First-principles data

KRhSe2 (R3m, No. 160), -1.5% biaxial strain in the (0001) plane
functional: HSE06
remark: without LO-TO splitting
maximum zone-center phonon frequency (no LO-TO splitting): 254 cm⁻¹

Si5C (P3m1, No. 156), +0.8% biaxial strain in the (0001) plane
functional: HSE06
remark: without LO-TO splitting
maximum zone-center phonon frequency (no LO-TO splitting): 756 cm⁻¹

Ti3MoSi2 (Fmm2, No. 42), +1% uniaxial strain along [010]
functional: r2SCAN
remark: without LO-TO splitting
maximum zone-center phonon frequency (no LO-TO splitting): 461 cm⁻¹

Sr2MgAs2 (Cmc21, No. 36)
functional: r2SCAN
remark: without LO-TO splitting
maximum zone-center phonon frequency (no LO-TO splitting): 282 cm⁻¹

Na2ScO6Br (R-3, No. 148), on the lattice of Na2ScO6I
functional: HSE06
remark: without LO-TO splitting
maximum zone-center phonon frequency (no LO-TO splitting): 744 cm⁻¹

Hf2In2N (R-3m, No. 166)
functional: PBEsol
remark: without LO-TO splitting
maximum zone-center phonon frequency (no LO-TO splitting): 539 cm⁻¹

ScBrI2 (C2/m, No. 12), at 6 GPa
functional: LDA
remark: without LO-TO splitting
maximum zone-center phonon frequency (no LO-TO splitting): 303 cm⁻¹

YTi2Mn3 (P4/mmm, No. 123), on the lattice of YTi2Ru3
functional: r2SCAN
remark: doubtful; without LO-TO splitting
maximum zone-center phonon frequency (no LO-TO splitting): 249 cm⁻¹